Nb9Bi in P4/nmm, No. 129, (0 0 1) facet | r2SCAN | surface energy σ: 0.14 J/m^2
Mo2MnB2 in P4/mbm, No. 127, (3 0 1) facet | r2SCAN | surface energy σ: 3.24 J/m^2
PtGa2V2Te7 in R3m, No. 160, (0001) facet, alternative termination | r2SCAN+D4 | surface energy σ: 0.13 J/m^2
Sr3CaB8O16 in P2, No. 3, (0 0 1) facet | r2SCAN | surface energy σ: 0.39 J/m^2
Cs2PbCl2F2 in I4/mmm, No. 139, (1 1 0) facet | r2SCAN+rVV10 | surface energy σ: 0.23 J/m^2
Tl2Zn3Te4 in Ibam, No. 72, (0 1 1) facet | r2SCAN+rVV10 | surface energy σ: 0.37 J/m^2
Be2ClF7 in Cc, No. 9, (0 0 1) facet | r2SCAN+rVV10 (remark: may be polar) | surface energy σ: 0.83 J/m^2
zincblende ZnTe, (3 3 1) facet | r2SCAN+rVV10 (remark: may be polar) | surface energy σ: 0.60 J/m^2; vs expt.: ZnTe (F-43m): surface energy 0.56 J/m² ((110) face, fracture energy, fracture experiments)